DFT results

the reaction Rh(acac)(cod)* → Rh(cyclo[CH2CH2CHCHCH2CHCHCH])(acac)* + H* on Rh(111) precovered with 3.8 NH per nm², 1.57 nm² cell, acac: acetylacetonate, cod: 1,5-cyclooctadiene
functional: harmonic transition-state theory on RPBE//rev-vdW-DF2
remark: may be too fast, as any rise to the separated fragments isn't counted; the reactant is unbound in this method, so this means little
lg(k_fwd/s⁻¹) at 200 °C: 0.4
lg(k_fwd/s⁻¹) at 300 °C: 2.6
lg(k_fwd/s⁻¹) at 400 °C: 4.1

hydroxylated wurtzite ZnO(0001), with 5.6 bridging OH per nm², surface Zn atom (bonded to 3 O, and to O of the adsorbate; 1.4 Å below the adsorbate-free surface's top heavy atom; one of 3 alike) beside the adsorbed product of the step OH* + MeSO3H → O3SMe* + H2O, coverage 0.92 per nm²
functional: r²SCAN+rVV10
remark: the slab has an unscreened polarization field; the product may have lower forms
shortest Zn-O bond distance: 1.93 Å
d_max(Zn–O): 1.97 Å
d(Zn–O_ads): 2.16 Å

reaction MoHCp2* → MoCp2* + H* on Mo/N-terminated β-Mo2N(001)
functional: optB88-vdW//rev-vdW-DF2
remark: this method puts whole depositions too far uphill
energy of reaction with all species adsorbed separately: -0.14 eV

MgO, nearest-neighbor H_i–Al_Mg pair, most favourable atomic arrangement for each defect charge
functional: DD-r²SCAN
remark: the pair may not be bound; not checked against measurements
ε(+2/0) − E_v: 5.52 eV
dε(+2/0)/dP, referenced to the VBM: 13 meV/GPa
∂(E_CBM − ε(+2/0))/∂P: 52 meV/GPa

gas-phase ion-pair formation e⁻ + SiMe2I2 → SiMe2I⁺ + I⁻ + e⁻
functional: B2GP-PLYP-D3(BJ)//ωB97X-D3(BJ)
remark: not checked against measurements
thermochemical threshold at 0 K: 6.95 eV

gaseous MoMe(CO)3, name: tricarbonyl(methyl)molybdenum
functional: ωB97M-V//ωB97X-D3(BJ)
remark: not checked against measurements
vertical ionisation energy (VIE): 7.78 eV
AIE: 7.13 eV
vertical electron affinity: 2.33 eV
first VDE of the corresponding monoanion: 3.06 eV

reaction H2* → 2 H* on Si-terminated CoSi2(111) precovered with 13.5 Si per nm², slab cell with a surface area of 1.12 nm²
functional: RPBE//rev-vdW-DF2
remark: the saddle has no imaginary mode on a rigid slab
E_a from the adsorbed reactant: 0.79 eV
reverse barrier referenced to the products adsorbed separately: 1.45 eV
E_TS − E(gas-phase reactant): 0.81 eV

amorphous Al2O3 with a surface OH density of 7.2 nm⁻², Zn atom (in C2H5Zn; bonded to C, and to 3 O of the surface) of reacted ZnEt2 (split into C2H5Zn (on O) and C2H5 (on Al)), θ = 0.45 nm⁻²
functional: HSE06 ΔSCF on r²SCAN+rVV10 geometries
remark: not checked against measurements; one small patch, and a learned potential made the glass; the surface is metastable, as it has a lower form; other products may be lower
core-level Zn 2p3/2 binding-energy shift (relative to Zn bonded to 2 C in gaseous ZnEt2): -1.55 eV